First-principles data

interstitial hydrogen in amorphous indium gallium zinc oxide (In:Ga:Zn = 3:2:1), 174-atom sample no. 6, Fermi level at the conduction band minimum, against ½H2 by HISS (remark: a learned potential made the glass; not checked against measurements) => formation energy at the most stable site (charge -1, counting only the hydride at -1) 0.31 eV
interstitial hydrogen in amorphous indium hafnium zinc oxide (In:Hf:Zn = 3:1:2), mean over samples, Fermi level at the conduction band minimum, against ½H2 by DFT-r2SCAN (remark: a learned potential made the glass; not checked against measurements) => formation energy at the most stable site (charge +1) -1.02 eV, formation energy at the most stable site (charge -1, counting only the hydride at -1) 0.55 eV